* CuAu-I ordered As₂GaIn, complex formed by In-site Sn and a H interstitial, In and Ga in alternate (001) planes (the real alloy is mostly random), charge 0, Cs symmetry, local vibrational mode: the 3rd highest of 3, a bend or wag of H across its bond to Sn: r2SCAN share of the mode's kinetic energy (on the defect's H) 0.98, angle of the motion from the c axis (for the defect's H) 90 degrees
* the gas-phase oxidative addition Ir(acac)(cod) + CH3OH → IrH(CH3O)(acac)(cod), acac: acetylacetonate, cod: 1,5-cyclooctadiene: ωB97X-D3(BJ) (remark: a species has a lower, rearranged form) Hirshfeld charge on the Ir in the product 0.35 e
* amorphous 1:4:1 indium-gallium-zinc oxide, Ga atom (bonded to 4 O; 3.09 Å from the defect) at an O vacancy holding one H (charge +1; as H on metal; the missing O was bonded to 1 In, 1 Ga and 2 Zn; nearest metals Zn at 1.9 Å, Zn at 1.9 Å, In at 2.2 Å, Ga at 2.5 Å and Ga at 3.6 Å): HSE06 on r2SCAN geometries (remark: such values missed their lab check; a learned potential made the glass) quadrupole coupling C_Q of ⁷¹Ga 11.8 MHz
* the reaction CH2* → CH* + H* on Si-terminated TaSi2(10-12) precovered with 15.7 Si per nm², 1.53 nm² cell: r2SCAN+rVV10//rev-vdW-DF2 (remark: the same calculation in rev-vdW-DF2 missed its lab check on clean surfaces' barriers; the layer has a lower arrangement that the search missed; the barrier may be too high, as the path starts above the reactants' lowest state; the surface itself rearranges; the layer is metastable; only an estimate, as no saddle converged) activation barrier from the adsorbed reactant 1.87 eV, energy of the transition state less that on the clean surface, both relative to the gas 0.49 eV